r2SCAN+U predicts that orthorhombic In$_2$VO$_5$ (Pna2$_1$, No. 33) has an In 5s PDOS per atom integrated over occupied states of 0.6, a normalized first moment of the occupied In 5s projected density of states about the VBM of -6.35 eV, an In 5p PDOS per atom integrated over occupied states of 0.7, a normalized first moment of the occupied In 5p projected density of states about the VBM of -4.70 eV, a V 3d PDOS per atom integrated over occupied states of 2.9 and a normalized first moment of the occupied V 3d projected density of states about the VBM of -3.94 eV.
DFT-r2SCAN predicts that VWPt₄ intermetallic (P4/mmm, #123) has a V 3d PDOS per atom integrated over occupied states of 3.8, a V 3d-band center vs. E$_F$ (occupied states) of -1.95 eV, a W 5d PDOS per atom integrated over occupied states of 4.9, a W 5d-band center vs. E$_F$ (occupied states) of -3.53 eV, a Pt 5d PDOS per atom integrated over occupied states of 8.9 and a Pt 5d-band center vs. E$_F$ (occupied states) of -3.92 eV.
r2SCAN+rVV10 predicts that CsLiGaI3 (P21/m) has a Cs 5p PDOS per atom integrated over occupied states of 6.0, a normalized first moment of the occupied Cs 5p projected density of states about the VBM of -8.14 eV, a Ga 4s PDOS per atom integrated over occupied states of 2.0, a normalized first moment of the occupied Ga 4s projected density of states about the VBM of -3.22 eV, a Ga 4p PDOS per atom integrated over occupied states of 1.1 and an I 5p PDOS per atom integrated over occupied states of 5.5.
DFT-r2SCAN gives Ca2Pt3Ga4Si (P-4m2) a Si 3p PDOS per atom integrated over occupied states of 2.9 and a Si 3p-band center vs. E$_F$ (occupied states) of -3.98 eV.